DFT results

Calculations on ThTaN$_{3}$ (Pnma, No. 62) with GGA-PBEsol yield a density of 9.51 g/cm³ and an energy above competing phases of 16 meV/atom. Calculations on GeSbTe$_{2}$I (P321, No. 150) with r²SCAN+rVV10 yield a formation energy of -0.15 eV/atom. With RPBE, we obtain for the (001) La$_{22}$YThOTe$_{46}$ surface (P1, No. 1) an adsorption energy of N by RPBE of 0.89 eV. With r²SCAN, we obtain for Ti$_{10}$O$_{19}$ (C2/m, No. 12) a volume of 11.2 Å³/atom. With r²SCAN, we obtain for Bi$_{4}$Ru$_{6}$O$_{19}$ (P1, No. 1) a net magnetic moment of 0.00 μB/atom. Calculations on the (01$\bar{1}$5) MnRh$_{2}$Ga$_{2}$Al$_{2}$ surface (R$\bar{3}$m, No. 166) with r²SCAN yield an adsorption energy of whole H2 in r2SCAN of -0.37 eV. With r²SCAN+rVV10, averaged at 300 K, we obtain for AlSiO$_{2}$(AsO$_{4}$) (P2$_{1}$2$_{1}$2$_{1}$, No. 19) a mean hole mass of 20.04 mₑ. With r²SCAN+rVV10, we obtain for BiZrTe$_{2}$ (P2$_{1}$/m, No. 11) a shear modulus of 8 GPa and a Young's modulus of 23 GPa. With r²SCAN, we obtain for FeCo$_{2}$Si$_{3}$ (Cmmm, No. 65) a volume of 10.4 Å³/atom. Calculations on the (0001) Y$_{5}$Ge$_{3}$ surface (P6$_{3}$/mcm, No. 193) with r²SCAN+rVV10 yield a surface energy of 1.35 J/m2. Calculations on Tl2CuVSe4 (C2) with r²SCAN+rVV10 yield a volume of 26.3 Å³/atom. With r²SCAN, we obtain for CaN$_{8}$ (Im$\bar{3}$m, No. 229) a volume of 19.1 Å³/atom.